compound	symmetry	system	theory	remark	result
monoclinic AgAuO2	#14	H at an interstitial site (H_i)	r2SCAN with HSE06 band edges	-	(+1/0) CTL above the VBM 1.73 eV; donor ionization energy (+1/0) 0.08 eV
CaTa2O6	Pnma	(100) surface, ending in 2 O over Ca	DFT (r2SCAN)	-	perpendicular relaxation of the outermost oxygen atoms away from the slab's central plane 0.04 Å
Sr2GaSbO6	I4/m	Ho on Sr's site	hybrid DFT (HSE06)	4f levels left out	(+1/0) CTL above the VBM 3.22 eV; donor ionization energy (+1/0) 0.01 eV
monoclinic ZrO2	#14	Zn at an interstitial site (Zn_i)	r2SCAN with HSE06 band edges	further charges may be stable	no-phonon line energy for hole trapping by the defect in charge state 0 3.79 eV; lattice reorganization energy λ (h⁺ capture, initial q = 0) 1.02 eV; avg. phonon energy (h⁺ capture at q = 0) 63 meV; lower bound on the electron–phonon coupling strength (Huang–Rhys S) for hole capture at defect charge 0 16.2; crossing-point barrier for nonradiative multiphonon hole capture by the center in charge state 0 1.88 eV; peak photon energy emitted if hole capture by the 0 charge state is radiative 2.77 eV
AgCd2InS4	I-42m	F on S's site	r2SCAN+rVV10 with HSE06 band edges	-	(+1/-1) CTL above the VBM 1.57 eV; (+1/-1) CTL below the CBM 0.19 eV
monoclinic Cd2OS(010)	#8	top layer Cd2OS, then Cd2OS, from the bulk band edges	DFT (r2SCAN)	-	E_vac − E_CBM 5.41 eV
Ag2CdGeTe2Se2	C2	(20-1) surface, ending in Te over Ge, from the bulk band edges	r2SCAN+rVV10	-	IP 5.36 eV
tetragonal YRh2B2C	#139	-	DFT (r2SCAN)	-	formation energy from the elements -0.67 eV/atom